BaIrSb₂ (R-3m, no. 166)
functional: r2SCAN+rVV10
permittivity at 633 nm (ε1): 8.4
permittivity at 633 nm (ε2): 8.8

Nd2Zn5Sn (Cmcm)
functional: r2SCAN
permittivity at 633 nm (ε1): -1.5
permittivity at 633 nm (ε2): 18

TaCrSi (P-62m, no. 189)
functional: r2SCAN
permittivity at 633 nm (ε1): 7.9
permittivity at 633 nm (ε2): 30

PuMgRuRh (F-43m, no. 216)
functional: r2SCAN
permittivity at 633 nm (ε1): 1.3
permittivity at 633 nm (ε2): 22

Rh₃CuAl₄ (Pmmm, no. 47)
functional: r2SCAN
permittivity at 633 nm (ε1): -7.6
permittivity at 633 nm (ε2): 15

Cs₂ScU₃O₁₂ (R-3m, no. 166)
functional: r2SCAN
permittivity at 633 nm (ε1): 4.0
permittivity at 633 nm (ε2): 0.79

La₃MgAg₄ (P4/mmm, no. 123)
functional: r2SCAN
permittivity at 633 nm (ε1): -5.6
permittivity at 633 nm (ε2): 14

SrZn₂InAl (I4mm, no. 107)
functional: r2SCAN
permittivity at 633 nm (ε1): -3.1
permittivity at 633 nm (ε2): 24

Sc2SbTe (R3m)
functional: r2SCAN+rVV10
permittivity at 633 nm (ε1): 10
permittivity at 633 nm (ε2): 11

CaMnB₄ (Cmmm, no. 65)
functional: r2SCAN
permittivity at 633 nm (ε1): 14
permittivity at 633 nm (ε2): 20

La₄NSe₂S (P2/m, no. 10)
functional: r2SCAN+rVV10
permittivity at 633 nm (ε1): -0.89
permittivity at 633 nm (ε2): 2.3

Sc₆CS₅ (C2/m, no. 12)
functional: r2SCAN
permittivity at 633 nm (ε1): -0.87
permittivity at 633 nm (ε2): 3.4

Sc₅Pd₉Si₇ (P-6, no. 174)
functional: r2SCAN
permittivity at 633 nm (ε1): 0.46
permittivity at 633 nm (ε2): 22

Y₂RuAg (P4/mmm, no. 123)
functional: r2SCAN
permittivity at 633 nm (ε1): -2.8
permittivity at 633 nm (ε2): 14

KAu₃Si₂ (C2/m, no. 12)
functional: r2SCAN
permittivity at 633 nm (ε1): 7.1
permittivity at 633 nm (ε2): 21

Sr₂RhAg₂ (C2/m, no. 12)
functional: r2SCAN
permittivity at 633 nm (ε1): -1.1
permittivity at 633 nm (ε2): 13

La₆Ir₄Pd (I-42m, no. 121)
functional: r2SCAN
permittivity at 633 nm (ε1): 6.3
permittivity at 633 nm (ε2): 22

CrCo₂Rh (I-4m2, no. 119)
functional: r2SCAN
permittivity at 633 nm (ε1): -0.83
permittivity at 633 nm (ε2): 35

La₄Y₃ScTe₈ (R-3m, no. 166)
functional: r2SCAN+rVV10
permittivity at 633 nm (ε1): -0.92
permittivity at 633 nm (ε2): 3.6

Zr₃Ga₃Al (C2/m, no. 12)
functional: r2SCAN
permittivity at 633 nm (ε1): 3.9
permittivity at 633 nm (ε2): 18

Co₂NbIn (P4/mmm, no. 123)
functional: r2SCAN
permittivity at 633 nm (ε1): 14
permittivity at 633 nm (ε2): 25

LaFe₂Ni₃ (P6/mmm, no. 191)
functional: r2SCAN
permittivity at 633 nm (ε1): -2.7
permittivity at 633 nm (ε2): 25

Ta₄NbGeB₂ (I4/mcm, no. 140)
functional: r2SCAN
permittivity at 633 nm (ε1): 3.8
permittivity at 633 nm (ε2): 22

In₂Bi (Immm, no. 71)
functional: r2SCAN+rVV10
permittivity at 633 nm (ε1): -26
permittivity at 633 nm (ε2): 20

La₂Pd₁₅Au₂ (R-3m, no. 166)
functional: r2SCAN
permittivity at 633 nm (ε1): -2.7
permittivity at 633 nm (ε2): 19

MnFeGa (I4mm, no. 107)
functional: r2SCAN
permittivity at 633 nm (ε1): 1.8
permittivity at 633 nm (ε2): 15

Mg₃Rh₂PdIn₃ (P-62m, no. 189)
functional: r2SCAN
permittivity at 633 nm (ε1): -2.7
permittivity at 633 nm (ε2): 14

Sr2Mg2Al15 (R-3m)
functional: r2SCAN
permittivity at 633 nm (ε1): -28
permittivity at 633 nm (ε2): 30

CaMg₄Si₃ (P4/mmm, no. 123)
functional: r2SCAN
permittivity at 633 nm (ε1): 21
permittivity at 633 nm (ε2): 13

La₂PtSe (R-3m, no. 166)
functional: r2SCAN+rVV10
permittivity at 633 nm (ε1): 0.82
permittivity at 633 nm (ε2): 3.7

Mg₁₂Pd₆Ga (R-3, no. 148)
functional: r2SCAN
permittivity at 633 nm (ε1): -13
permittivity at 633 nm (ε2): 12

MgPdZn₄ (F-43m, no. 216)
functional: r2SCAN
permittivity at 633 nm (ε1): 7.5
permittivity at 633 nm (ε2): 32